Simulation summary

Within transition-state theory on PBE0-D3(BJ), the gas-phase reaction BCl2(OtBu) → BCl2(OH) + Me2C=CH2 (remark: not checked against measurements) is found to have a log10 of the high-pressure rate constant in s⁻¹ (200 °C) of -6.3, a log10 of the high-pressure rate constant in s⁻¹ (300 °C) of -2.6 and a log10 of the high-pressure rate constant in s⁻¹ (400 °C) of -0.1.

wz-AlN with Sc on 16.7% of all cation sites, ordered into alternate cation layers along c (variable-cell relaxation to zero stress, Al40Sc8N48 supercell, single-domain state) was studied in r2SCAN+rVV10, where its clamped-ion piezoelectric constant e33 equals -0.49 C/m², its internal-strain part of the piezoelectric constant e33 equals 2.31 C/m² and its clamped-ion elastic constant C33 equals 416 GPa.

Within RPBE ΔSCF on r2SCAN+rVV10 geometries, an F atom (in F5Mo; bonded to Mo; one of 3 alike) of the adsorbed product of the step MoF6 → MoF5* + F* on bare (111)-oriented iridium surface (coverage = 0.98/nm2) (remark: not checked against measurements; the product may have lower forms) is found to have a core-level F 1s binding-energy shift (relative to F bonded to Mo in gaseous MoF6, after adding the adsorbate-free surface's work function) of -3.87 eV.

Within ωB97M-V//ωB97X-D3(BJ), the gas-phase reaction SiHCl2⁻ → SiHCl + Cl⁻ (remark: not checked against measurements) is found to have a dissociation energy at 0 K of 2.09 eV.

A Ga atom (neighbours O at 1.87, 1.88 and 1.97 Å; nearest metal Zn at 3.06 Å; 1.84 Å from the defect) with the most spin in its sphere at an O vacancy (charge +1; the missing O was bonded to 1 In, 1 Ga and 2 Zn; nearest metals Ga at 1.8 Å, Zn at 1.9 Å, In at 2.5 Å, Zn at 2.8 Å and Ga at 3.6 Å) in amorphous InGaZnO4 (cooled at 3 K/ps) was studied in LAK on r2SCAN geometries (remark: a learned potential made the glass; it may ionize in a larger cell; this form is never the stable one in HSE06), where its net s spin on the atom (in its PAW sphere) equals 0.127 electrons, its net p spin on the atom (in its PAW sphere) equals 0.084 electrons and its net d spin on the atom (in its PAW sphere) equals 0.006 electrons.

a T-phase (P42/nmc) HfO2 (110) film with 6 layers of metal ions and vacuum on both sides (indexed with a = 3.6 Å, b = 3.6 Å, c = 5.2 Å, coverage of 1 NH3 per 26 Å² on each surface) was studied in PBEsol on r2SCAN+rVV10 geometries (remark: not checked against measurements; the film left that phase as it relaxed, and what it became depends on the search; sensitive to the arrangement of H), where its magnitude of the difference between its faces' vacuum levels equals 0.00 eV.

Within ωB97X-D3(BJ), gaseous AlMe(AsH3) (name: (arsine)(methyl)aluminium) is found to have a zero-point energy of 1.577 eV.

an isolated pair of neutral Zn and Br atoms (lowest electronic state found, head-on collision, by centre-of-mass energy) was studied in scalar-relativistic ωB97M-V (remark: not checked against measurements), where its distance of closest approach (at 1 eV) equals 1.790 Å, its distance of closest approach (at 3 eV) equals 1.690 Å, its distance of closest approach (at 10 eV) equals 1.508 Å, its distance of closest approach (at 30 eV) equals 1.285 Å, its distance of closest approach (at 100 eV) equals 1.020 Å and its distance of closest approach (at 300 eV) equals 0.804 Å.